Calculated properties

decomposition of surface-bound MoCl<sub>4</sub> to surface-bound MoCl<sub>3</sub> and Cl on Mo(321) with 10.8 coadsorbed O atoms per nm², 1.11 nm² cell by harmonic transition-state theory on optB88-vdW//rev-vdW-DF2 (remark: the same calculation in rev-vdW-DF2 missed its lab check on clean surfaces' barriers; the layer rearranges into a higher form than its reference, and a lower one may exist; may be too fast, as any rise to the separated fragments isn't counted) -> log₁₀ of the reaction probability per gas-surface collision at 300 °C, without blocking by the layer 0.0
elementary step Rh(CH<sub>2</sub>CHCH<sub>2</sub>)(CO)<sub>2</sub>* → Rh(CO)<sub>2</sub>* + CH<sub>2</sub>CHCH<sub>2</sub>* over Rh(111) in the presence of 7.9 preadsorbed CO species per nm², 1.01 nm² cell by harmonic transition-state theory on RPBE//rev-vdW-DF2 (remark: the barrier may be too high, as the path starts above the reactants' lowest state; the layer rearranges into a higher form than its reference, and a lower one may exist; a lower path may have been missed; may be too fast, as any rise to the separated fragments isn't counted) -> log₁₀ of the reaction probability per gas-surface collision at 300 °C, without blocking by the layer -20.8
the reaction (CH3)2NNH2* → CH3N(CH2)NH2* + H* on Ru(0001) precovered with 1.9 (MeCp) per nm², 1.59 nm² cell by harmonic transition-state theory on optB88-vdW//rev-vdW-DF2 (remark: the same calculation in rev-vdW-DF2 missed its lab check on clean surfaces' barriers; any barrier to entering the layer is left out; may be too fast, as any rise to the separated fragments isn't counted) -> log₁₀ of the reaction probability per gas-surface collision at 300 °C, without blocking by the layer -0.1
reaction H2O2* → 2 OH* on Ir(111) precovered with 1.9 hfac per nm², 1.61 nm² cell, hfac: hexafluoroacetylacetonate by harmonic transition-state theory on rev-vdW-DF2 (remark: this method missed its lab check on clean surfaces' barriers; the saddle has no imaginary mode on a rigid slab; any barrier to entering the layer is left out; the saddle is mainly another motion than the bond's breaking) -> log₁₀ of the reaction probability per gas-surface collision at 300 °C, without blocking by the layer 0.0